GeSi₃ in P2₁/m / r2SCAN / lattice constant a 6.696 Å / lattice constant b 3.868 Å / lattice constant c 12.79 Å / β of the conventional cell 90.01 °
Al2SbP in P-4m2 / PBEsol / density 3.503 g/cm³ / mean distance to the nearest neighbour 2.472 Å / mean distance from Sb to its 4 nearest neighbours 2.612 Å / mean distance from P to its 4 nearest neighbours 2.425 Å
galena (PbS) / PBE / lattice constant a 6.009 Å [experiment: a = 5.936 Å (cubic, 299 K)]
Al₈Cu₄Lu in Immm, point defect V_Al⁰ (14-fold site), 26-atom cell / PBE / density of states within about 0.4 eV of the Fermi level 0.272 states/eV per atom
CdTiO3 in Imma, neutral Cd vacancy, 40-atom cell / PBE (remark: doubtful: the moment doesn't fit the electron count, so bands are partly filled on this k-mesh) / calculated widest gap near the Fermi level 2.046 eV / calculated gap between filled and empty levels 0.000 eV [experiment: undoped CdTiO3 (phase not stated): band gap 2.8 eV]
(010) wolframite-type TaScO₄ surface, 11.3 Å film / MACE-MPA-0 (machine-learned potential) / surface energy 0.77 J/m2
(110) cubic AlP surface, 3.9 Å film / HSE06 / electron affinity 3.48 eV
Heusler TiRu2Al in Fm-3m, (110) surface, 4.3 Å film / optB88-vdW (remark: doubtful: it includes the strain energy of another functional's geometry) / surface energy 2.55 J/m2
(100) GeSiO₄ surface in C2/m, 4.4 Å film / PBEsol+D3(BJ) / work function 6.23 eV
WMo in Cmmm, (010) surface, 6.7 Å film / WC / density of states within about 0.2 eV of the Fermi level 0.962 states/eV per atom
(112̄0) WTaN₂ surface in P3m1, 6.0 Å film / PBEsol / work function 3.88 eV
RuMn₂Ge in Ama2 / PET-OMat-S (machine-learned potential) / bulk modulus 182 GPa
WNbSe₂Te₂ in P3m1, point defect Te_Nb⁰, 24-atom cell / rev-vdW-DF2 / mean outward shift of the defect site's first shell of neighbours 0.236 Å / largest shift of a host atom 0.494 Å
SnO₂ in I4/m / r2SCAN / calculated smallest direct gap 2.389 eV [experiment: SnO2 (P42/mnm): band gap 3.5 eV (n-type electrode)]
Ga₃InAs₂Sb₂ in P3m1, point defect Al_Ga (site 3 of 3), under +1.6% of biaxial strain in the (0001) plane, 1 in 12 / HSEsol / calculated gap between filled and empty levels 0.000 eV
Te in Pm-3m / LDA / density of states within about 0.2 eV of the Fermi level 0.579 states/eV per atom / mean Fermi velocity 15.56 10⁵ m/s
(100) WTaSi₄ surface in C2/m, 16.0 Å film / PBE / density of states within about 0.2 eV of the Fermi level 0.438 states/eV per atom
Ge₂Si₃ in C2/m, point defect Ga_Si (next to 4 Ge), 1 in 18 / LDA (remark: doubtful) / substitution energy 0.18 eV
BiSbSeTe2 in C2/m / PBE+D3(BJ) / volume 30.7 Å³/atom
(100) WV surface in Cmmm, 7.7 Å film / PET-OMAD-S (machine-learned potential) / surface energy 3.59 J/m2
(112̄0) MoWN₂ surface in P6₃/mmc, 5.6 Å film / LDA / density of states within about 0.2 eV of the Fermi level 0.547 states/eV per atom
(112̄0) In₅As₃Sb₂ surface in R3m, 8.9 Å film / PBE+D3(BJ) (remark: doubtful: it includes the strain energy of another functional's geometry) / surface energy 0.54 J/m2
Al₇Mg in P6̄m2 / LDA (remark: doubtful: it includes the strain energy of another functional's geometry) / energy of mixing from Mg and Al in the P63/mmc structure 3.965 meV/atom
(110) rocksalt TiN surface, 8.9 Å film / LDA / density of states within about 0.2 eV of the Fermi level 0.384 states/eV per atom